Crystal	Space group	experiment	Method	Remark	Formation energy [eV per atom]
Cr2Cu4Al5In3	C2	-	PET-OMat-S (machine-learned potential)	-	0.08
C10H12Cl2AuN4O2	P-1	-	GAM	doubtful: it includes the strain energy of another functional's geometry	-0.18
Rh3Al3Si	R-3m	-	GGA-PBEsol	-	-0.81
HfIrSi5	P4/mmm	-	r²SCAN	-	0.01
BiSF	P3m1	-	PBEsol+D3(BJ)	-	-1.33
SnTiO3	R-3c	-	r²SCAN	-	-2.40
Zr4HfVN6	C2/m	-	GGA-PBEsol	-	-1.46
KCuBi2O2Se2	P-4m2	-	r²SCAN	-	-0.66
VMoSiC3	P3m1	-	RPA@r2SCAN	-	0.25
HgAs2	Pna2_1	-	MACE-MPA-0 (machine-learned potential)	-	0.07
Cd2Hg6S5Se3	P3m1	-	vdW-DF2	-	-0.19
ScBiS3	R3c	-	PET-OMAD-S (machine-learned potential)	-	-1.15
Mo3Ru3AgAl	Pmm2	-	WC	doubtful: it includes the strain energy of another functional's geometry	0.17
TaMnGa	I4mm	-	HSE	doubtful: it includes the strain energy of another functional's geometry	0.20
TlIBr6	P-1	-	LAK	doubtful: it includes the strain energy of another functional's geometry	-0.54
Ta2Ru3IrCo2	Pmm2	-	SevenNet-0 (machine-learned potential)	-	-0.26
indium monoselenide	I4/mmm	InSe (phase not stated): formation enthalpy = -28 kcal/mol (298 K)	RPA@r2SCAN	doubtful: it includes the strain energy of another functional's geometry	-0.57
SnCd3SeTe3	Amm2	-	PET-MAD-S 1.6 (machine-learned potential)	-	-0.45
CuInGe2O6	R3	-	DFT-LDA	doubtful: it includes the strain energy of another functional's geometry	-1.74
Ca4CdPb2	R-3m	-	PET-MAD-S 1.6 (machine-learned potential)	-	-0.61
Nb4MoGa	P4/mcc	-	HSE	-	0.06
Hf2ZrTiO8	I-42m	-	SevenNet-0 (machine-learned potential)	-	-3.38
ZrTiC2	P-3m1	-	GGA-PBEsol	-	-0.87
La2PtLi	Pmc21	-	PET-OMat-S (machine-learned potential)	-	-0.56
PbHg2Se2Te	Immm	-	PBEsol+D3(BJ)	doubtful: it includes the strain energy of another functional's geometry	-0.15
C5H4N2O2	P2_1/m	-	r2SCAN+D3(BJ)-ATM	-	-0.33
ordered Al0.5Ga0.5Se	Cm	-	PET-OMAD-S+D3(BJ) (machine-learned potential)	-	-0.57
Y4SnTe4	C2/m	-	AM05	doubtful: it includes the strain energy of another functional's geometry	-1.30
Ag7Cd	Fm-3m	-	HSE	-	-0.04
Au4In3Sb3	P3m1	-	r2SCAN+D3(BJ)	doubtful: it includes the strain energy of another functional's geometry	-0.12
VRu2Ga	P4_2/mmc	-	GGA-PBEsol	-	-0.41
KSbI4	C2/m	-	PBEsol+D3	-	-1.26